Computed values

## Sr2Rh in Fm-3m
DFT-HSE06 results
remark: doubtful: it includes the strain energy of another functional's geometry
formation energy: -0.14 eV/atom

## Nb2Ti3Ir in R-3m, in the Zr2Ti3Ir lattice
HISS results
calculated band gap: 0.00 eV